Calculated properties

According to r²SCAN, with independent particles, C₃Hf₂Nb (#164) has an imaginary part of the film's refractive index at 248 nm of 2.57 and an optical constant n of the film at a wavelength of 248 nm of 2.66.
At the r²SCAN+U with the gap of HSE06, with independent particles level, Ni₄O₁₂Sb₂Zn₃ (#15) shows an imaginary part of the film's refractive index at 248 nm of 0.28 and an optical constant n of the film at a wavelength of 248 nm of 2.25.